DFT results

Within PBEsol, TcTlCsFCl$_{5}$ in P4$_{2}$mc is found to have a volume per atom of 26 Å^3/atom.
Within r2SCAN+D3(BJ), PNO$_{2}$F$_{6}$ in C2/m is found to have a volume per atom of 11 Å^3/atom.
calcium thioaluminate in I422 (-1.6% uniaxial strain along [100]) was studied in r²SCAN, where its volume per atom equals 22 Å^3/atom.
Within BEEF-vdW, AlBrI2 in P-1 (at 2 GPa) is found to have a volume per atom of 37 Å^3/atom.
RuNb$_{2}$ in P$\bar{3}$m1 was studied in HSE06, where its volume per atom equals 16 Å^3/atom.
Within r²SCAN, Cs2NiBrCl5 in I4mm is found to have a volume per atom of 30 Å^3/atom.
Within r²SCAN, InAu$_{6}$ in R$\bar{3}$ (at 5 GPa) is found to have a volume per atom of 18 Å^3/atom.
Au$_{5}$SbS$_{4}$ in P$\bar{1}$ was studied in PET-MAD-S 1.6 (machine-learned potential), where its volume per atom equals 22 Å^3/atom.